[r2SCAN] MgBaSiS4 [P2_1/m], point defect Rb_{Ba}, 1 out of 4: lattice parameter along the a axis = 6.103 Å, b lattice parameter = 6.737 Å, c-axis length = 8.612 Å, mean dopant–neighbour distance over the 13 closest atoms = 3.608 Å, relative change in mean atomic volume = 2.308 %
[PBEsol] NiCoGe4 [Fmmm], point defect Si_{Ge}, 1 out of 16: lattice parameter along the a axis = 8.060 Å, b lattice parameter = 8.091 Å, c-axis length = 10.16 Å, mean dopant–neighbour distance over the 13 closest atoms = 2.756 Å, relative change in mean atomic volume = -0.828 %
[PBEsol] KIn5S8 [C2/m]: lattice parameter along the a axis = 18.98 Å, b lattice parameter = 3.848 Å, c-axis length = 9.197 Å
[r2SCAN] Cu2AgI4 [I-4]: lattice parameter along the a axis = 6.186 Å, c-axis length = 11.90 Å